Simulation summary

Fe$_{2}$AlSi (Pm$\bar{3}$m), V$_{\mathrm{Si}}$[0] (site 1 of 2), 32-atom simulation cell, with respect to the elemental phases by MACE-MPA-0 (machine-learned potential) => defect formation energy 2.35 eV
Ta4Co5 (I4/mmm) by SevenNet-0 (machine-learned potential) => bulk modulus 234 GPa
Ca$_{3}$NiAl$_{3}$Si$_{2}$(10$\bar{1}$0) surface (P$\bar{6}$2m), d$_{slab}$ = 17.7 Å by HISS (remark: doubtful: it includes the strain energy of another functional's geometry) => surface energy 1.15 J/m²
Ta$_{4}$SnC$_{2}$P(11$\bar{2}$0) surface (P$\bar{6}$m2), d$_{slab}$ = 8.1 Å by r2SCAN => density of states within about 0.2 eV of the Fermi level 0.495 states/eV per atom
Pb4SnS3Se2 (Cm), (010) surface, 6.3 Å film by HSE06 => mean distance to the nearest neighbour 2.647 Å, distance between the film's outermost nuclei 4.251 Å, shortest distance between two atoms 2.382 Å
Hf5NbRu6 (Immm) by PBEsol => calculated band gap 0.00 eV
Ir2PdSi2 (P4/mbm), (100) surface, 7.0 Å film by LDA => work function 5.30 eV
SrTaIr (P4/nmm), (100) surface, 11.3 Å film by MVS => density of states within about 0.2 eV of the Fermi level 0.882 states/eV per atom
AuGaSe$_{2}$ (I$\bar{4}$2m) by PBEsol => elastic constant C13 11.03 GPa, elastic constant C33 38.54 GPa, elastic constant C44 1.61 GPa, Poisson's ratio (Hill average) 0.358
InGa$_{3}$AlSb$_{5}$ (P1), V$_{\mathrm{Sb}}$[0] (next to 2 Ga and 2 In), 30-atom simulation cell, with respect to the elemental phases by TM (remark: doubtful: it includes the strain energy of another functional's geometry) => defect formation energy 2.18 eV
UIrGa$_{5}$ (P4/mmm), V$_{\mathrm{Ir}}$[0], supercell size: 28 atoms by PBEsol (remark: doubtful) => spin polarisation near the Fermi level 10.29 %, largest spin moment on one atom 1.710 μB
Sr$_{2}$GeNAs (P2$_{1}$/m) by HSE06 => calculated smallest direct gap 1.173 eV
FeCoNi$_{3}$ (I4mm) by PBEsol => volume 10.5 Å³ per atom
V$_{2}$GaC (R3m) by PBEsol => volume 11.7 Å³ per atom
TlHCl$_{2}$ (P2$_{1}$/m), 2D form, thickness of 2 layers by SCAN+rVV10 => electron affinity 3.54 eV
NiZn$_{6}$ (Cmcm), Al$_{\mathrm{Zn}}$ (next to 2 Ni and 7 Zn), 1-in-24 replacement by r2SCAN => lattice constant a 7.256 Å, lattice constant b 6.341 Å, lattice constant c 8.433 Å, mean distance from the doped site to its 9 nearest neighbours 2.705 Å, change in volume per atom -0.006 %
AuAg14Bi (Amm2), neutral Ag vacancy (site 1 of 7), 32-atom cell, from the pure elements by HSE06 (remark: doubtful: it includes the strain energy of another functional's geometry) => defect formation energy 0.86 eV
GaAl$_{7}$As$_{4}$Sb$_{4}$ (R3m), Ga$_{\mathrm{Al}}$[0] (site 6 of 7), 48-atom simulation cell, with respect to the elemental phases by HSE06 (remark: doubtful: it includes the strain energy of another functional's geometry) => defect formation energy 0.08 eV
BaAg2Zn2 (Fmmm) by PBEsol => bulk modulus 55 GPa
fcc elemental rhodium, Mo$_{\mathrm{Rh}}$, 1-in-27 replacement by HSE06 => density of states within about 0.4 eV of the Fermi level 0.866 states/eV per atom
NaNb$_{3}$O$_{8}$ (sodium triniobate) (Pmmn), Cl$_{\mathrm{O}}$ (site 4 of 5), 1-in-32 replacement by HISS => calculated widest gap near the Fermi level 4.077 eV, calculated gap between filled and empty levels 0.000 eV
Y$_{3}$Co(0 0 1) surface (Pnma), d$_{slab}$ = 12.3 Å by r2SCAN => density of states within about 0.2 eV of the Fermi level 1.248 states/eV per atom
Zr$_{2}$CuAs$_{4}$ (P$\bar{4}$m2), Sn$_{\mathrm{As}}$ (site 1 of 3), 1-in-16 replacement by LDA => density of states within about 0.4 eV of the Fermi level 0.260 states/eV per atom
ScIn$_{3}$S$_{6}$(0 1 0) surface (P2$_{1}$/m), d$_{slab}$ = 5.7 Å by HSE06 => electron affinity 4.86 eV